First-principles data

Formula  System  Method  Remark  Result
IrCl(CO)3* + Al* → Ir(CO)3* + AlCl* on Ir(111) (11.6 Al/nm² precoverage)  1.03 nm² cell  harmonic transition-state theory on RPBE//rev-vdW-DF2  the surface itself rearranges; an adsorbed state may be short-lived; it may split as it lands; the layer rearranges into a higher form than its reference, and a lower one may exist; the barrier may be too high, as the path starts above the reactants' lowest state; the search may have missed a lower arrangement of the layer; the path may rise further; only an estimate, as no saddle converged; may be too fast, as any rise to the separated fragments isn't counted  log10 of the forward rate constant in s⁻¹ (200 °C, per site at unit coverages) 1.5; log10 of the forward rate constant in s⁻¹ (300 °C, per site at unit coverages) 3.5; log10 of the forward rate constant in s⁻¹ (400 °C, per site at unit coverages) 4.8
dissociation of adsorbed CCO into adsorbed C2 and O on CHC-precovered Rh(211) (3.7 CHC per nm²)  1.07 nm² cell  harmonic transition-state theory on optB88-vdW//rev-vdW-DF2  the same calculation in rev-vdW-DF2 missed its lab check on clean surfaces' barriers; the barrier may be too high, as the path starts above the reactants' lowest state; the layer rearranges into a higher form than its reference, and a lower one may exist  log10 of the forward rate constant in s⁻¹ (200 °C) -15.5; log10 of the forward rate constant in s⁻¹ (300 °C) -10.7; log10 of the forward rate constant in s⁻¹ (400 °C) -7.3; log10 of the backward rate constant in s⁻¹ (300 °C, per site at unit coverages) 0.5
reaction Mo(C6H6)* → Mo(cyclo[CCHCHCHCHCH])* + H* on Mo(321)  -  harmonic transition-state theory on r2SCAN+rVV10//rev-vdW-DF2  the same calculation in rev-vdW-DF2 missed its lab check on barriers; an adsorbate's ring lies on the surface, and has nearly left its metal; the barrier may be too low, as DFT didn't follow the whole path  log10 of the forward rate constant in s⁻¹ (200 °C) 5.8; log10 of the forward rate constant in s⁻¹ (300 °C) 7.1; log10 of the forward rate constant in s⁻¹ (400 °C) 8.0; log10 of the backward rate constant in s⁻¹ (300 °C, per site at unit coverages) 2.2
reaction Al(Me-amd)(CH3)2* → Al(Me-amd)(CH3)* + CH3* on Al-terminated NiAl(100)  Me-amd: N,N'-dimethylacetamidinate  harmonic transition-state theory on RPBE//rev-vdW-DF2  close to its periodic image, so may depend on the cell's size  log10 of the forward rate constant in s⁻¹ (200 °C) 7.8; log10 of the forward rate constant in s⁻¹ (300 °C) 8.7; log10 of the forward rate constant in s⁻¹ (400 °C) 9.4; log10 of the backward rate constant in s⁻¹ (300 °C, per site at unit coverages) 0.8; log10 of the reaction probability per collision from the gas (300 °C) -4.4
splitting of Ru(CO)4* into Ru(CO)3* and CO* on the (0001) face of ruthenium with preadsorbed hydrogen at 9.8 × 10¹⁴ cm⁻²  1.02 nm² cell  harmonic transition-state theory on rev-vdW-DF2  this method missed its lab check on clean surfaces' barriers; a ligand is bound by another atom than usual; it may split as it lands; may be too fast, as any rise to the separated fragments isn't counted  log10 of the forward rate constant in s⁻¹ (200 °C) 11.6; log10 of the forward rate constant in s⁻¹ (300 °C) 11.9; log10 of the forward rate constant in s⁻¹ (400 °C) 12.1